{"formula": "GdScO3", "sg": "Pnma", "case": "O 1s core level", "xc": "HSE06 hybrid DFT", "core-level binding energy referenced to the VBM [eV]": 526.03}
{"formula": "cubic Ga3AlP4", "sg": "P-43m", "case": "Ga(2p) photoemission peak, reference: gallium, in space group 64", "xc": "r2SCAN meta-GGA", "core-level binding energy referenced to the VBM [eV]": 1116.36, "core-level shift (CLS) [eV]": -0.04, "initial-state core-level shift [eV]": -0.72, "final-state part of the XPS binding energy shift [eV]": 0.68}
{"formula": "YCuS2", "sg": "Pnma", "case": "Y 3d core level, reference: yttrium, in space group 194", "xc": "r2SCAN meta-GGA", "core-level binding energy referenced to the VBM [eV]": 156.79, "core-level shift (CLS) [eV]": 0.99, "initial-state core-level shift [eV]": -0.26, "final-state part of the XPS binding energy shift [eV]": 1.25}
{"formula": "YAG (Y3Al5O12)", "sg": "Ia-3d", "case": "Al 2p core level, reference: aluminium, in space group 225", "xc": "r2SCAN meta-GGA", "core-level binding energy referenced to the VBM [eV]": 71.30, "core-level shift (CLS) [eV]": -1.40, "initial-state core-level shift [eV]": -3.81, "final-state part of the XPS binding energy shift [eV]": 2.41}
{"formula": "chalcopyrite magnesium silicon phosphide", "sg": "I-42d", "case": "Mg(2p3/2) photoemission peak", "xc": "HSE06 hybrid DFT", "core-level binding energy referenced to the VBM [eV]": 48.90}
{"formula": "α-zinc orthovanadate", "case": "Zn(2p) photoemission peak, reference: zinc, in space group 194", "xc": "r2SCAN meta-GGA", "core-level binding energy referenced to the VBM [eV]": 1019.48, "core-level shift (CLS) [eV]": -2.32, "initial-state core-level shift [eV]": -4.24, "final-state part of the XPS binding energy shift [eV]": 1.92}
{"formula": "tetragonal BaSeS2", "sg": "P-421m", "case": "Ba(3d5/2) photoemission peak", "xc": "HSE06 hybrid DFT", "core-level binding energy referenced to the VBM [eV]": 774.95}
{"formula": "gamma-selenium dioxide", "case": "O(1s) photoemission peak", "xc": "HSE06 hybrid DFT", "core-level binding energy referenced to the VBM [eV]": 527.57}
{"formula": "tetragonal In2TeS2", "sg": "I41md", "case": "S(2p3/2) photoemission peak", "xc": "HSE06 hybrid DFT", "core-level binding energy referenced to the VBM [eV]": 160.39}
{"formula": "brannerite-type ZnV2O6", "sg": "C2/m", "case": "V 2p core level, reference: vanadium, in space group 229", "xc": "r2SCAN meta-GGA", "core-level binding energy referenced to the VBM [eV]": 514.66, "core-level shift (CLS) [eV]": 2.56, "initial-state core-level shift [eV]": 0.93, "final-state part of the XPS binding energy shift [eV]": 1.63}
{"formula": "orthorhombic Rb2Hg3Te4", "sg": "Pbcn", "case": "Rb(3d) photoemission peak, reference: rubidium, in space group 229", "xc": "r2SCAN meta-GGA", "core-level binding energy referenced to the VBM [eV]": 110.13, "core-level shift (CLS) [eV]": -1.87, "initial-state core-level shift [eV]": -2.54, "final-state part of the XPS binding energy shift [eV]": 0.68}
{"formula": "CsNaSnO3", "sg": "Cmcm", "case": "Sn 3d5/2 core level", "xc": "HSE06 hybrid DFT", "core-level binding energy referenced to the VBM [eV]": 481.37}
{"formula": "Zn3Se2S", "sg": "Cc", "case": "Se 3d core level, reference: 2H-NbSe2, in space group 194", "xc": "r2SCAN meta-GGA", "core-level binding energy referenced to the VBM [eV]": 53.38, "core-level shift (CLS) [eV]": 0.28, "initial-state core-level shift [eV]": -0.55, "final-state part of the XPS binding energy shift [eV]": 0.83}
{"formula": "B-Ta2O5", "sg": "C2/c", "case": "Ta 4f7/2 core level", "xc": "HSE06 hybrid DFT", "core-level binding energy referenced to the VBM [eV]": 22.70}
{"formula": "double perovskite barium indium niobate", "case": "In(3d5/2) photoemission peak", "xc": "HSE06 hybrid DFT", "core-level binding energy referenced to the VBM [eV]": 439.20}
{"formula": "hexagonal gadolinium indate", "case": "In(3d) photoemission peak, reference: indium, in space group 139", "xc": "r2SCAN meta-GGA", "core-level binding energy referenced to the VBM [eV]": 442.67, "core-level shift (CLS) [eV]": -1.23, "initial-state core-level shift [eV]": -2.85, "final-state part of the XPS binding energy shift [eV]": 1.62}
{"formula": "rhombohedral GaAlO3", "sg": "R32", "case": "Al(2p) photoemission peak, reference: aluminium, in space group 225", "xc": "r2SCAN meta-GGA", "core-level binding energy referenced to the VBM [eV]": 71.90, "core-level shift (CLS) [eV]": -0.80, "initial-state core-level shift [eV]": -3.12, "final-state part of the XPS binding energy shift [eV]": 2.32}
{"formula": "beta-NaFeO2-type zinc germanium nitride", "case": "Ge(3d5/2) photoemission peak", "xc": "HSE06 hybrid DFT", "core-level binding energy referenced to the VBM [eV]": 28.65}
{"formula": "rhombohedral Zn2SeS", "sg": "R3m", "case": "Zn(2p3/2) photoemission peak", "xc": "HSE06 hybrid DFT", "core-level binding energy referenced to the VBM [eV]": 1018.27}
{"formula": "monoclinic Ba2TaN3", "sg": "C2/c", "case": "N(1s) photoemission peak, reference: TiN, in space group 225", "xc": "r2SCAN meta-GGA", "core-level binding energy referenced to the VBM [eV]": 394.60, "core-level shift (CLS) [eV]": -2.57, "initial-state core-level shift [eV]": -3.00, "final-state part of the XPS binding energy shift [eV]": 0.43}
{"formula": "rhombohedral Sr7Hf(BO3)6", "sg": "R-3", "case": "Sr(3d5/2) photoemission peak", "xc": "HSE06 hybrid DFT", "core-level binding energy referenced to the VBM [eV]": 129.72}
{"formula": "monoclinic C6H11N9O10", "sg": "P21", "case": "N(1s) photoemission peak, reference: TiN, in space group 225", "xc": "r2SCAN meta-GGA", "core-level binding energy referenced to the VBM [eV]": 401.47, "core-level shift (CLS) [eV]": 4.30, "initial-state core-level shift [eV]": 1.86, "final-state part of the XPS binding energy shift [eV]": 2.43}
{"formula": "half-Heusler NbRuSb", "sg": "F-43m", "case": "Nb 3d5/2 core level", "xc": "HSE06 hybrid DFT", "core-level binding energy referenced to the VBM [eV]": 202.09}
{"formula": "cubic La3YO6", "sg": "Ia-3", "case": "O(1s) photoemission peak, reference: IrO2, in space group 136", "xc": "r2SCAN meta-GGA", "core-level binding energy referenced to the VBM [eV]": 527.40, "core-level shift (CLS) [eV]": -2.60, "initial-state core-level shift [eV]": -3.98, "final-state part of the XPS binding energy shift [eV]": 1.38}
{"formula": "Ca6SnO8", "sg": "Fm-3m", "case": "Ca 2p3/2 core level", "xc": "HSE06 hybrid DFT", "core-level binding energy referenced to the VBM [eV]": 342.33}
{"formula": "orthorhombic molybdenum trioxide", "sg": "Cmcm", "case": "O(1s) photoemission peak, reference: IrO2, in space group 136", "xc": "r2SCAN meta-GGA", "core-level binding energy referenced to the VBM [eV]": 528.40, "core-level shift (CLS) [eV]": -1.60, "initial-state core-level shift [eV]": -2.38, "final-state part of the XPS binding energy shift [eV]": 0.78}
{"formula": "monoclinic AuRu2O3F6", "sg": "Cm", "case": "Au(4f7/2) photoemission peak", "xc": "HSE06 hybrid DFT", "core-level binding energy referenced to the VBM [eV]": 81.20}
{"formula": "orthorhombic CsFe2S3", "sg": "Cmcm", "case": "S(2p) photoemission peak, reference: 2H-TaS2, in space group 194", "xc": "r2SCAN meta-GGA", "core-level binding energy referenced to the VBM [eV]": 161.01, "core-level shift (CLS) [eV]": 0.20, "initial-state core-level shift [eV]": -0.20, "final-state part of the XPS binding energy shift [eV]": 0.40}
{"formula": "Ca3MgO4", "sg": "Pmmm", "case": "O 1s core level", "xc": "HSE06 hybrid DFT", "core-level binding energy referenced to the VBM [eV]": 526.14}
{"formula": "zinc-blende GeSi", "sg": "F-43m", "case": "Ge 3d5/2 core level", "xc": "HSE06 hybrid DFT", "core-level binding energy referenced to the VBM [eV]": 28.70}
{"formula": "monoclinic fergusonite lutetium niobate", "case": "Nb(3d) photoemission peak, reference: niobium, in space group 229", "xc": "r2SCAN meta-GGA", "core-level binding energy referenced to the VBM [eV]": 204.56, "core-level shift (CLS) [eV]": 2.26, "initial-state core-level shift [eV]": 0.35, "final-state part of the XPS binding energy shift [eV]": 1.91}
{"formula": "SiO2", "sg": "I-42d", "case": "O 1s core level, reference: IrO2, in space group 136", "xc": "r2SCAN meta-GGA", "core-level binding energy referenced to the VBM [eV]": 529.53, "core-level shift (CLS) [eV]": -0.47, "initial-state core-level shift [eV]": -4.06, "final-state part of the XPS binding energy shift [eV]": 3.59}